Calculated properties

r²SCAN run on Σ13 (510)[001] symmetric tilt grain boundary in diamond-cubic Si (remark: a lower structure may exist) finished: nearest-neighbour Si–Si distance = 2.31 Å